## L12 PtFe3 (111) surface, 6.4 Å slab
DFT-PBEsol results
surface energy: 2.26 J m⁻²

## Pt2Mo-type VNi2 (space group Immm), (001) surface, 14.8 Å film
MACE-MPA-0 (machine-learned potential) results
surface energy: 2.63 J m⁻²

## Hf5Te4 (001) surface (space group No. 87), 5.7 Å slab
DFT-PBE results
surface energy: 1.01 J m⁻²

## VCsAs2Te7 (100) surface (space group No. 5), 10.6 Å slab
DFT-PBE results
surface energy: 0.16 J m⁻²

## SnZrSe4 (110) surface (space group No. 74), 5.4 Å slab
MS2 results
remark: doubtful: it includes the strain energy of another functional's geometry
surface energy: 0.29 J m⁻²

## Co (001) surface (space group No. 225), 15.8 Å slab
EAM (force field) results
surface energy: 2.47 J m⁻²
expt.: Co (Fm-3m): mean surface energy 1.95 J/m² (solid at melting point)

## Si3As3N (0001) surface (space group No. 176), 3.8 Å slab
DFT-PBEsol results
surface energy: 0.14 J m⁻²

## MnSb4 (110) surface (space group No. 12), 3.9 Å slab
RPBE results
remark: doubtful: it includes the strain energy of another functional's geometry
surface energy: 0.44 J m⁻²